InGaZnO<sub>4</sub> (space group P2/m), tungsten atom occupying an indium lattice site next to a lithium atom occupying a zinc lattice site, Ga and Zn ordered in rows, charge +1, spin 1/2, on the In site with 6 O at a mean 2.19 Å, about C1 symmetry, nucleus: In with 6 O at 2.13 to 2.29 Å, 3.34 Å from the atom with the most spin
functional: PBEsol on HSE06 geometries
remark: sensitive to the k-mesh; the isotropic part lacks core polarization
isotropic ¹¹⁵In hyperfine coupling a: 738 MHz
axial ¹¹⁵In hyperfine coupling b (A∥ = a + 2b): 6.42 MHz

bixbyite In<sub>2</sub>O<sub>3</sub>, interstitial oxygen next to a gallium atom occupying an indium lattice site, charge +1, spin 1/2, on the In site with 6 O at a mean 2.19 Å, about C1 symmetry, nucleus: In with 5 O at 2.07 to 2.20 Å, 2.96 Å from the atom with the most spin
functional: PBEsol on HSE06 geometries
remark: the isotropic part lacks core polarization
isotropic ¹¹⁵In hyperfine coupling a: -3.42 MHz
axial ¹¹⁵In hyperfine coupling b (A∥ = a + 2b): 3.17 MHz

zincblende InP, phosphorus on the indium site next to a carbon atom occupying a phosphorus lattice site, charge 0, spin 1/2, about Cs symmetry, nucleus: In with 4 P at 2.56 to 2.57 Å, 6.57 Å from the atom with the most spin
functional: DD-PBE0 on HSE06 geometries
remark: the isotropic part lacks core polarization
isotropic ¹¹⁵In hyperfine coupling a: 93.0 MHz
axial ¹¹⁵In hyperfine coupling b (A∥ = a + 2b): 2.98 MHz